crystal & symmetry & system & theory & remark & compression modulus [GPa] \\
\hline
delafossite AgScO2 & R-3m & - & DFT (r2SCAN) & - & 136 \\
Zn4O3Te & I-42m & - & SG4 & - & 102 \\
Hf2InTe4 & P2/m & - & DFT (r2SCAN) & - & 26 \\
CaAgSn2 & P4/nmm & - & DFT (PBEsol) & - & 51 \\
Pd2Ag3Rh & P4/mmm & - & MACE-MPA-0 (machine-learned potential) & - & 113 \\
Bi2LuLa & P4/mmm & - & DFT (PBEsol) & - & 56 \\
TiZrAl4 & F-43m & - & PET-OMAD-S (machine-learned potential) & - & 106 \\
Ag4Cu4Ir & I4/mmm & - & PET-OMat-S (machine-learned potential) & - & 129 \\
Ni4LaCaAs4 & P4/mmm & - & hybrid DFT (HSE06) & - & 109 \\
Hg2Mg3SeTe4 & R3m & - & SevenNet-0 (machine-learned potential) & - & 36 \\
BiPt2PdTe & P21/m & - & PET-OMat-S (machine-learned potential) & doubtful: it relaxed to a cell whose proportions differ from the given one's by over 8% & 51 \\
Au7Pb & Fm-3m & - & EAM (force field) & - & 130 \\
Ru2BiScO6 & C2/m & - & MACE-MPA-0 (machine-learned potential) & - & 171 \\
Sn2LuLa2 & Immm & on the lattice of La2ScSn2 & hybrid DFT (HSE06) & - & 68 \\
KCuF6 & R-3 & - & hybrid DFT (HSE06) & - & 13 \\
Pb3AuRh4 & P4/mmm & - & PET-OMat-S (machine-learned potential) & - & 125 \\
GaMnSc2 & P4/mmm & - & DFT (r2SCAN) & - & 74 \\
Al3Cu3PtCo & P4mm & - & DFT (r2SCAN) & - & 165 \\
AuPtMo & Cmmm & - & hybrid DFT (HSE06) & - & 230 \\
C12H10Cl2CdN2O4 & P-1 & - & SevenNet-l3i5+D3(BJ) (machine-learned potential) & - & 20 \\
AsNO & I212121 & on the lattice of PNO & DFT (r2SCAN) & - & 84 \\
Zr3SiP & Cmcm & - & PET-OMat-S (machine-learned potential) & - & 110 \\
CuAg2FrTe2 & C2/m & - & DFT (r2SCAN) & doubtful: it relaxed to a cell whose proportions differ from the given one's by over 8% & 13 \\
K4Cd4As2BiSb & I4mm & - & PET-MAD-S 1.6 (machine-learned potential) & - & 25 \\
Mg3HgSe3Te & P3m1 & - & PET-OMat-S (machine-learned potential) & - & 41 \\
RuW5Ti6 & Immm & - & PET-OMat-S (machine-learned potential) & - & 183 \\
InPd5Hf4 & P4/mmm & - & DFT (r2SCAN) & - & 142 \\
Ag2SrTe2 & I4/mmm & - & HISS & - & 44 \\
Al5CuRu4 & P4/mmm & - & MACE-MPA-0 (machine-learned potential) & - & 171 \\
PbGaKS4 & I-4 & on the lattice of KGaSnS4 & DFT (PBEsol) & - & 19 \\
GaV4C2As & P-6m2 & - & hybrid DFT (HSE06) & - & 208 \\
Ca4ZnPb2 & R-3m & on the lattice of Ca4HgPb2 & N12 & - & 27 \\